Calculated properties

VRuO3 [P-1]; GGA-PBEsol (remark: without LO-TO splitting); highest zone-center phonon 616 cm-1
SrMgZn2Ge2 [P-3m1]; PET-OMat-S (machine-learned potential) (remark: without LO-TO splitting); highest zone-center phonon 209 cm-1
FrLiHgSe<sub>2</sub> [I-4m2, #119]; PET-MAD-S 1.6 (machine-learned potential) (remark: without LO-TO splitting); highest zone-center phonon 266 cm-1
CoPt5Ni6 [Immm]; GGA-PBEsol (remark: without LO-TO splitting); highest zone-center phonon 252 cm-1
Sc<sub>5</sub>SnTe<sub>5</sub> [C2/m, #12]; GGA-PBEsol (remark: without LO-TO splitting); highest zone-center phonon 227 cm-1
Pd<sub>3</sub>Cu [P6<sub>3</sub>/mmc, #194]; MACE-MPA-0 (machine-learned potential) (remark: without LO-TO splitting); highest zone-center phonon 212 cm-1
Fr<sub>2</sub>Se [Fm-3m, #225]; PET-MAD-S 1.6 (machine-learned potential) (remark: without LO-TO splitting); highest zone-center phonon 79 cm-1
Co3Pt2Ni4 [C2/m]; SevenNet-l3i5 (machine-learned potential) (remark: without LO-TO splitting); highest zone-center phonon 256 cm-1
Cd<sub>2</sub>Zn<sub>3</sub>S<sub>2</sub>Se<sub>3</sub> [Imm2, #44]; PET-OMAD-S+D3(BJ) (machine-learned potential) (remark: without LO-TO splitting); highest zone-center phonon 308 cm-1
FeCoNi3 [I4mm]; MEAM (force field) (remark: without LO-TO splitting); highest zone-center phonon 308 cm-1
YSc2Pd3 [P4/mmm]; SevenNet-0 (machine-learned potential) (remark: without LO-TO splitting); highest zone-center phonon 175 cm-1
W2GeSi3 [P21/m]; PET-OMAD-S (machine-learned potential) (remark: without LO-TO splitting); highest zone-center phonon 405 cm-1